First-principles data

Within HSE06-D3(BJ)//r²SCAN+rVV10, the etch step H(g) → H (on the site's own Si), with the surface's Ge-Si parted (the first reaction of H• near the Si-Ge dimer bond of (*Ge)2(*GeH)SiH; Ge in place of three of the site's Si neighbours) on (2×1)-reconstructed Si(100) carrying one H on every dimer atom (1.18 nm² surface cell) (remark: not checked against measurements) is found to have a reaction energy ΔEr from the isolated reactants to the product of -1.07 eV.
The reaction As-As + H2O → As-OH + H-As of one molecule with one As-As bond in amorphous phase of As2Se3 (at one 2.57 Å bond picked as typical, with the attacked As bonded to 2 Se and 1 As, and the leaving As to 2 Se and 1 As at angles of 96° and 97° to the bond) was studied in PBE0-D3(BJ) on r²SCAN+rVV10 geometries (remark: the same calculation in r2SCAN+rVV10 missed its lab check on reaction energies; a learned potential made the glass), where its reaction energy relative to the gas-phase molecule and the pristine glass (negative = exothermic) equals 0.81 eV.
The reaction Si-H + H2S → Si-SH + H2 of one molecule with one Si-H bond in hydrogenated amorphous silicon carbonitride (SiCN:H) with 39% H (modelled as Si36N22C28H54) (mean over 3 typical bonds) was studied in rev-vdW-DF2 on r²SCAN+rVV10 geometries (remark: the same calculation in r2SCAN+rVV10 missed its lab check on reaction energies; the glass is a bond-switching model), where its ΔEr (free gas + empty glass → reacted glass + free gaseous byproduct, < 0 if favorable) equals -0.36 eV.
The reaction O-[C3H9Si]* + HfCl4 → O-HfCl3* + [C3H9Si]Cl at a full inhibitor layer of (dimethylamino)trimethylsilane (bound by SiMe3(NMe2) + H* → SiC3H9* + C2H7N; 3.4 per nm²) on a-TiO2 slab with 4.1 surface OH per nm² (1.46 nm² supercell) was studied in r²SCAN+rVV10 (remark: not checked against measurements; one patch of a glass that a learned potential made), where its reaction energy from the separated reactants to the separated products equals -0.61 eV.
Within optB88-vdW//r²SCAN+rVV10, the reaction CF3COOH → O2CCF3* + H* (with the H going to the surface's N) on bare TiN(100) (1.16 nm² cell) (remark: not checked against measurements) is found to have a ΔE_rxn (separated reactants → adsorbed products) of -1.92 eV.
Within rev-vdW-DF2//r²SCAN+rVV10, the reaction Ru(C6H6)(chd) → C12H13Ru* + H* (by C-H scission; Ru(C6H6)(chd) = (benzene)(1,3-cyclohexadiene)ruthenium) at a full inhibitor layer of (dimethylamino)trimethylsilane (bound by SiMe3(NMe2) → SiC5H14N* + ½ H2; 1.9 per nm²), less one molecule per cell, on clean ruthenium (0001) surface (1.57 nm² supercell) (remark: not checked against measurements) is found to have a ΔE_rxn (separated reactants → adsorbed products) of -1.90 eV.
The reaction Si-H + H2 → Si-H + H2 of one molecule with one Si-H bond in hydrogenated a-SiC containing 42 atom % H (Si40C44H60 supercell) (arithmetic mean across 3 typical bonds) was studied in r²SCAN on r²SCAN+rVV10 geometries (remark: the same calculation in r2SCAN+rVV10 missed its lab check on reaction energies; the glass is a bond-switching model; an exchange, so it measures only a rearrangement of the glass), where its ΔEr (free gas + empty glass → reacted glass + free gaseous byproduct, < 0 if favorable) equals 0.00 eV.
the surface dissociation step CNH2* + * → CNH* + H* on Ni/Si-terminated NiSi(111) was studied in r²SCAN+rVV10//rev-vdW-DF2 (remark: not checked against measurements), where its ΔE of reaction with adsorbates at infinite separation equals -0.28 eV.